Simulation summary

Formula & Symmetry & Case & Theory & Remark & Result \\
\hline
rhombohedral CGe2Si7 & R3m & - & PBE & doubtful & electronic density of states near the Fermi level (within about 0.2 eV) 0.069 states/eV per atom \\
rhombohedral InSbTe3 & R3m & under uniaxial strain of +1% in the [11-20] direction & PBE+D3(BJ) & doubtful & electronic density of states near the Fermi level (within about 0.2 eV) 0.170 states/eV per atom \\
trigonal Ag-Al compound Ag2Al3 & P-3m1 & -4.5% uniaxial deformation along [0001], cell otherwise fixed & LDA & - & electronic density of states near the Fermi level (within about 0.2 eV) 0.310 states/eV per atom \\
La2FeScO6 & P4/mmm & on the lattice of La2FeAlO6 & r2SCAN & - & electronic density of states near the Fermi level (within about 0.2 eV) 0.257 states/eV per atom; spin polarization P close to the Fermi level -76.57 %; largest on-site spin moment 1.917 Bohr magnetons \\